Computed values

r²SCAN+rVV10 run on clean p(2×2)-reconstructed Ge(100) surface with asymmetric (buckled) dimers after uptake of 3.1 HBr/nm², cell area 1.28 nm² (remark: from a provisional projection) finished: mean H-Ge ICOHP (added H bonded to 1 Ge) = -6.13 eV, mean H-Ge bond order ICOBI (added H bonded to 1 Ge) = 0.93